Simulation summary

* V2Cu3Sb4 (space group P63/mmc): DFT-r2SCAN bulk modulus 98 GPa
* TlSr2YCu2O7 (space group P4/mmm): DFT-r2SCAN bulk modulus 131 GPa
* CaLaCrTiO6 (space group Pc): r2SCAN+U bulk modulus 191 GPa
* Ba4SnS5 (space group R-3m): r2SCAN+rVV10 bulk modulus 49 GPa
* Sn2OF5 (space group C2/m): DFT-r2SCAN bulk modulus 57 GPa
* CaLaAlO4 (space group I4mm): DFT-r2SCAN bulk modulus 169 GPa
* Sr2Cu2VF12 (space group P-1): r2SCAN+U bulk modulus 56 GPa
* BeIn2S4 (space group I-42m): DFT-r2SCAN bulk modulus 48 GPa
* CuTiF6 (space group P-1): r2SCAN+U+rVV10 bulk modulus 34 GPa
* LaMnSi2 (space group Cmcm): DFT-PBEsol bulk modulus 116 GPa
* BaSe3 (space group P-421m): DFT-r2SCAN bulk modulus 33 GPa
* AgIn2Te3I (space group Cm): r2SCAN+rVV10 bulk modulus 24 GPa